DFT results

Q: What does GFN1-xTB (tight binding) give for ordered AlP₀.₆As₀.₄ (R3m)?
A: The B_0 is 69 GPa.

Task: estimate the PET-OMat-S (machine-learned potential) result for MoTiSi2 (R-3m).
Answer: B_0 129 GPa

Q: What does DFT (PBE) give for AuCu3-type ScGa₃?
A: The B_0 is 73 GPa.

Task: estimate the MACE-MPA-0 (machine-learned potential) result for BeGeBi2 (R3m).
Answer: B_0 46 GPa